DFT results

## KMg2Cd2As3 (space group R-3m)
HISS results
volume: 26 Å³ per atom

## BaHfS3 (barium hafnium sulfide) (space group R-3c)
r²SCAN results
volume: 25 Å³ per atom